We ran LDA+U on Li3TiAl2O6 [C2/m] (remark: doubtful) and found that its density of states within about 0.4 eV of the Fermi energy is 0.296 states/eV per atom and its spin polarization near the Fermi level is 93.94 %.
When TaNb5As2P4 [Imm2] (+0.5% uniaxial strain along [001]) is calculated with SCAN, the density of states within about 0.4 eV of the Fermi energy is 0.231 states/eV per atom.
We ran RPBE on GaAl$_{11}$ [Amm2, no. 38] and found that its density of states within about 0.4 eV of the Fermi energy is 0.392 states/eV per atom.
When Ti$_{7}$NbC$_{4}$ [R3m, no. 160] ((10$\bar{1}$0) plane strained biaxially by +1.2%) is calculated with DFT-PBE, the density of states within about 0.4 eV of the Fermi energy is 0.571 states/eV per atom, the energy difference ΔE with respect to the unstrained lattice is 2.711 meV per atom and the direction-averaged in-plane stress σ$_{ip}$ (positive for tension) is 3.001 GPa.
When Pt3NiSi4 [Pmc21] (+1.5% biaxial strain in the (001) plane) is calculated with DFT-PBEsol, the density of states within about 0.4 eV of the Fermi energy is 0.301 states/eV per atom.
When Y$_{2}$Zn$_{17}$ [R$\bar{3}$m, no. 166] (uniaxial strain ε = +2.4% along [0001]) is calculated with SCAN, the density of states within about 0.4 eV of the Fermi energy is 0.217 states/eV per atom.
We ran DFT-PBEsol on Sc$_{3}$YIn$_{2}$Ga$_{3}$As$_{9}$ [P31m, no. 157] and found that its density of states within about 0.4 eV of the Fermi energy is 0.364 states/eV per atom.
We ran revTPSS on Hf$_{2}$S$_{2}$SeTe [Cm, no. 8] and found that its density of states within about 0.4 eV of the Fermi energy is 0.173 states/eV per atom.
We ran DFT (LDA) on ZrCo$_{6}$Ge$_{6}$ [P6/mmm, no. 191] ((11$\bar{2}$0) plane strained biaxially by -0.8%) and found that its density of states within about 0.4 eV of the Fermi energy is 0.702 states/eV per atom, its energy difference ΔE with respect to the unstrained lattice is 2.263 meV per atom and its direction-averaged in-plane stress σ$_{ip}$ (positive for tension) is -3.719 GPa.
When Pd$_{2}$PtCo$_{3}$O$_{6}$ [C2/m, no. 12] ((010) plane strained biaxially by +1.5%) is calculated with DFT-r2SCAN, the density of states within about 0.4 eV of the Fermi energy is 0.181 states/eV per atom, the energy difference ΔE with respect to the unstrained lattice is 7.138 meV per atom and the direction-averaged in-plane stress σ$_{ip}$ (positive for tension) is 7.413 GPa.
We ran PBE+D3(BJ) on W$_{4}$As$_{3}$Te$_{2}$Cl$_{3}$ [Pm, no. 6] and found that its density of states within about 0.4 eV of the Fermi energy is 0.475 states/eV per atom.
When NiNb$_{2}$S$_{5}$ [Cmcm, no. 63] ((010) plane strained biaxially by -2.25%) is calculated with DFT (LDA), the density of states within about 0.4 eV of the Fermi energy is 0.300 states/eV per atom.
When LiFe$_{2}$ZnAs$_{2}$ [Pmma, no. 51] (biaxially strained by +2% in the (001) plane, cell otherwise fixed) is calculated with DFT-PBEsol, the density of states within about 0.4 eV of the Fermi energy is 0.574 states/eV per atom and the direction-averaged in-plane stress σ$_{ip}$ (positive for tension) is 4.445 GPa.
When Zr3TiN4 [P4/mmm] is calculated with DFT-r2SCAN, the density of states within about 0.4 eV of the Fermi energy is 0.374 states/eV per atom.
We ran DFT-PBE on magnetite (Fe3O4) [Fd-3m] (+1.6% biaxial strain in the (001) plane, other dimensions held) and found that its density of states within about 0.4 eV of the Fermi energy is 0.496 states/eV per atom and its largest atomic spin magnetic moment is 3.549 Bohr magnetons. Experimentally, unstrained Fe3O4 (Fd-3m) has an ordered moment of 3.7 μB (powder, for Fe, 298 K, B (octahedral) site, room temperature uncertain).
We ran rev-vdW-DF2 on PbSi$_{5}$C$_{5}$Sn [P3m1, no. 156] (at a pressure of 2 GPa) (remark: doubtful) and found that its density of states within about 0.4 eV of the Fermi energy is 0.131 states/eV per atom.
When Ti2Sn2S5Se3 [Pm] (-2.4% uniaxial strain along [100], other dimensions held) is calculated with r2SCAN+D3(BJ) (remark: doubtful: the average over energy may be far from the value at the Fermi level itself, and can even change the other way), the density of states within about 0.4 eV of the Fermi energy is 0.194 states/eV per atom.
When ZrMoCS [P$\bar{6}$m2, no. 187] ((0001) plane strained biaxially by +0.5%) is calculated with DFT-PBEsol, the density of states within about 0.4 eV of the Fermi energy is 0.523 states/eV per atom, the energy difference ΔE with respect to the unstrained lattice is 0.568 meV per atom and the direction-averaged in-plane stress σ$_{ip}$ (positive for tension) is 1.596 GPa.
We ran DFT-PBEsol on Ru2Hg2O7 [Fd-3m] and found that its density of states within about 0.4 eV of the Fermi energy is 0.677 states/eV per atom.
When LaYRu$_{6}$Sn$_{4}$ [P6/mmm, no. 191] is calculated with BLYP, the density of states within about 0.4 eV of the Fermi energy is 1.126 states/eV per atom, the spin polarization near the Fermi level is -12.61 % and the largest atomic spin magnetic moment is 0.333 Bohr magnetons.
When a two-dimensional (2D) nanosheet of VTe$_{2}$ is calculated with DFT-PBEsol, the density of states within about 0.4 eV of the Fermi energy is 0.728 states/eV per atom, the spin polarization near the Fermi level is -1.74 % and the largest atomic spin magnetic moment is 0.573 Bohr magnetons.
When In2Al4N5P [P3m1] is calculated with DFT-PBE, the density of states within about 0.4 eV of the Fermi energy is 0.122 states/eV per atom.
When CoPt4Pd3Si8 [Pm] (+1.2% uniaxial strain along [100]) is calculated with DFT-r2SCAN, the density of states within about 0.4 eV of the Fermi energy is 0.242 states/eV per atom, the energy difference ΔE with respect to the unstrained lattice is 1.307 meV per atom and the σ (uniaxial, tension positive) is 2.344 GPa.
We ran DFT-PBEsol on Li$_{2}$FeO$_{3}$ [C2/m, no. 12] and found that its density of states within about 0.4 eV of the Fermi energy is 0.417 states/eV per atom, its spin polarization near the Fermi level is -99.59 % and its largest atomic spin magnetic moment is 1.681 Bohr magnetons.
We ran DFT (LDA) on TaWMo$_{2}$Se$_{8}$ [Pmm2, no. 25] (remark: doubtful) and found that its density of states within about 0.4 eV of the Fermi energy is 0.274 states/eV per atom.
When HfZrN$_{2}$ [P$\bar{6}$m2, no. 187] (uniaxial strain ε = -3% along [0001]) is calculated with DFT-PBE, the density of states within about 0.4 eV of the Fermi energy is 0.226 states/eV per atom.
When ZrCo$_{6}$Ge$_{3}$Si$_{3}$ [P$\bar{6}$m2, no. 187] (at a pressure of 1.5 GPa) is calculated with DFT-PBEsol, the density of states within about 0.4 eV of the Fermi energy is 0.663 states/eV per atom.
We ran DFT-PBEsol on ZrTi$_{7}$N$_{4}$ [Amm2, no. 38] (uniaxial [001] strain of -3%, laterally clamped) and found that its density of states within about 0.4 eV of the Fermi energy is 0.522 states/eV per atom.
We ran DFT-PBE on siegenite (CoNi$_{2}$S$_{4}$) (biaxially strained by +2% in the (100) plane, cell otherwise fixed) and found that its density of states within about 0.4 eV of the Fermi energy is 0.605 states/eV per atom, its energy difference ΔE with respect to the unstrained lattice is 9.541 meV per atom and its direction-averaged in-plane stress σ$_{ip}$ (positive for tension) is 5.091 GPa.
When GeC [Pm, no. 6] (uniaxial [100] strain of +2%, laterally clamped) is calculated with DFT-r2SCAN, the density of states within about 0.4 eV of the Fermi energy is 0.210 states/eV per atom, the energy difference ΔE with respect to the unstrained lattice is 3.397 meV per atom and the σ (uniaxial, tension positive) is 4.460 GPa.
When CrRu4NbN6 [P-3m1] is calculated with LAK, the density of states within about 0.4 eV of the Fermi energy is 0.516 states/eV per atom, the spin polarization near the Fermi level is 48.44 % and the largest atomic spin magnetic moment is 2.787 Bohr magnetons.
When Re$_{2}$SSe$_{3}$ [P$\bar{3}$m1, no. 164] is calculated with DFT-PBE, the density of states within about 0.4 eV of the Fermi energy is 0.671 states/eV per atom.